{"formula": "rhombohedral Ge4P5N3", "sg": "R3", "xc": "HSE06", "remark": "doubtful: it includes the strain energy of another functional's geometry", "formation energy [eV/atom]": 0.3}
{"formula": "orthorhombic WVRe2Te8", "sg": "Imm2", "xc": "r²SCAN+rVV10", "formation energy [eV/atom]": 0.0}